First-principles data

At the PBEsol ΔSCF on r2SCAN+rVV10 geometries level, a surface Hf atom (bonded to 5 F and O, and to Cl of the adsorbate; 1.8 Å below the adsorbate-free surface's top heavy atom) beside intact adsorbed ZrCl4 on amorphous HfO2 surface with F at an areal density of 6.7 atoms/nm² (coverage 0.84 per nm²) (remark: its lab check passed, but had no case like this; one small patch, and a learned potential made the glass; the surface is metastable, as it has a lower form; a bond of the surface opens; less sure for a transition metal in a compound) shows a ΔE_B(Hf 4f7/2) relative to the substrate line of 1.10 eV.